DFT results

1. bare AlN(10-10), Cl atom (in Cl4Si2; bonded to Si; one of 2 alike) of reacted Si2Cl6 (split into Cl4Si2 (on Al and N) and 2 × Cl (on Al)), coverage 1.08 per nm²: PBEsol ΔSCF on r2SCAN+rVV10 geometries (remark: its lab check passed, but had no case like this; other products may be lower) Cl 2p3/2 core-level binding energy (CLBE, from the surface's pre-adsorption vacuum level, aligned to one measured peak) 205.01 eV
2. pristine monoclinic HfO₂(1̄11), Cl atom (bonded to Mo; 2.4 Å above the adsorbate-free surface's top heavy atom) of intact adsorbed MoOCl4, at a coverage of 0.76/nm²: HSE06 ΔSCF on r2SCAN+rVV10 geometries (remark: its lab check passed, but had no case like this) Cl 2p3/2 core-level binding energy (CLBE, from the surface's pre-adsorption vacuum level, aligned to one measured peak) 204.36 eV
3. hydroxylated m-ZrO₂(1̄11) at a bridging OH coverage of 4.5 nm⁻², Cl atom (bonded to Si) of intact adsorbed SiHCl3, at a coverage of 0.75/nm²: PBEsol ΔSCF on r2SCAN+rVV10 geometries (remark: its lab check passed, but had no case like this; at best metastable, as a reacted form is lower; a bond of the surface opens) Cl 2p3/2 core-level binding energy (CLBE, from the surface's pre-adsorption vacuum level, aligned to one measured peak) 203.19 eV
4. OH-terminated β-Ga₂O₃(010) with 5.8 terminal and 5.8 bridging hydroxyls per nm², Cl atom (in Cl3Zr; bonded to Zr; accepting an H bond from O) of the adsorbed product of the step O-H* + ZrCl4 → O-ZrCl3* + HCl, at a coverage of 0.73/nm²: r2SCAN ΔSCF on r2SCAN+rVV10 geometries (remark: its lab check passed, but had no case like this; the product may have lower forms) Cl 2p3/2 core-level binding energy (CLBE, from the surface's pre-adsorption vacuum level, aligned to one measured peak) 203.88 eV
5. wurtzite ZnO(101̄0) bearing 11.9 F per nm² after fluorination, Cl atom (in Cl3Zr; bonded to Zr) of reacted ZrCl4 (split into Cl3F2Zr (with F2 from the slab, on O and Zn) and Cl (on Zn)), at a coverage of 0.75/nm²: r2SCAN ΔSCF on r2SCAN+rVV10 geometries (remark: its lab check passed, but had no case like this; the surface is metastable, as it has a lower form; other products may be lower) Cl 2p3/2 core-level binding energy (CLBE, from the surface's pre-adsorption vacuum level, aligned to one measured peak) 205.15 eV
6. clean Co(0001), Cl atom (in ClGa; bonded to Ga) of reacted GaCl3 (split into ClGa (on Co) and 2 × Cl (on Co)), at a coverage of 1.19/nm²: RPBE ΔSCF on r2SCAN+rVV10 geometries (remark: its lab check passed, but had no case like this; other products may be lower; a charge-transfer final state, so the main line may lie higher) Cl 2p3/2 core-level binding energy relative to EF (calibrated against one experimental peak) 198.49 eV
7. clean InP(110) slab, Cl atom (bonded to In of the surface) of reacted Si2Cl6 (split into Cl5Si2 (on P) and Cl (on In)), at a coverage of 0.68/nm²: r2SCAN ΔSCF on r2SCAN+rVV10 geometries (remark: its lab check passed, but had no case like this; other products may be lower) Cl 2p3/2 core-level binding energy (CLBE, from the surface's pre-adsorption vacuum level, aligned to one measured peak) 202.63 eV
8. bare Ru(0001), Cl atom (bonded to Si) of intact adsorbed SiMeCl3, coverage 0.99 per nm²: RPBE ΔSCF on r2SCAN+rVV10 geometries (remark: its lab check passed, but had no case like this; at best metastable, as a reacted form is lower; the hole is probably overscreened in this small cell; a charge-transfer final state, so the main line may lie higher) Cl 2p3/2 core-level binding energy relative to EF (calibrated against one experimental peak) 200.60 eV